bare W(110) slab, surface W atom (bonded to H and 10 W, and to Si of the adsorbate; 0.1 Å above the adsorbate-free surface's top heavy atom; one of 2 alike) beside the adsorbed product of the step SiH3(NiPr2) → SiH3* + NiPr2*, adsorbed at a surface density of 0.88 × 10¹⁴ per cm² by PBEsol ΔSCF on r2SCAN+rVV10 geometries (remark: its lab check passed, but had no case like this; the product may have lower forms) => W 4f7/2 BE (vs. EF, one-point calibration to experiment) 31.11 eV, ΔBE(W 4f7/2) vs. the substrate peak -0.28 eV
bare C54-phase TiSi₂(001), W atom (bonded to 4 N, and to 2 Si of the surface) of intact adsorbed W(NtBu)2(NMe2)2, adsorbed at a surface density of 0.64 × 10¹⁴ per cm² by PBEsol ΔSCF on r2SCAN+rVV10 geometries (remark: its lab check passed, but had no case like this; the thin slab distorts; the surface is metastable, as it has a lower form; partly dissociated, with a bond stretched by over 18%; its calibration, in a metal, may not carry over; a bond of the surface opens; less sure for a transition metal in a compound) => W 4f7/2 BE (vs. EF, one-point calibration to experiment) 31.95 eV
bare Ge(100), with buckled dimers (p(2×2)), W atom (bonded to 6 F, and to Ge of the surface) of intact adsorbed WF6, coverage 0.78 per nm² by PBEsol ΔSCF on r2SCAN+rVV10 geometries (remark: its lab check passed, but had no case like this; partly dissociated, with a bond stretched by over 18%; its calibration, in a metal, may not carry over; less sure, as electrons probably drifted into a level that the hole pulls down; less sure for a transition metal in a compound) => W 4f7/2 core-level binding energy (CLBE, from the surface's pre-adsorption vacuum level, aligned to one measured peak) 40.24 eV
hydroxylated α-Al2O3(0001), with 15.3 bridging OH per nm², W atom (in C10H24N3W; bonded to 3 N, and to 3 O of the surface) of the adsorbed product of the step O-H* + W(NtBu)2(NMe2)2 → O-W(NtBu)2(NMe2)* + HNMe2, coverage 0.73 per nm² by PBEsol ΔSCF on r2SCAN+rVV10 geometries (remark: its lab check passed, but had no case like this; its calibration, in a metal, may not carry over; the product may have lower forms; less sure for a transition metal in a compound) => W 4f7/2 core-level binding energy (CLBE, from the surface's pre-adsorption vacuum level, aligned to one measured peak) 36.85 eV
bare CoSi2(111), ending in a Si-Co-Si trilayer, W atom (in Cl2OW; bonded to O and 2 Cl, and to 3 Si and 3 Co of the surface) of reacted WOCl4 (split into Cl2OW (on Co and Si), Cl (on Si) and Cl (on Co and Si)), coverage 0.91 per nm² by PBEsol ΔSCF on r2SCAN+rVV10 geometries (remark: its lab check passed, but had no case like this; its calibration, in a metal, may not carry over; other products may be lower; less sure for a transition metal in a compound) => W 4f7/2 BE (vs. EF, one-point calibration to experiment) 31.87 eV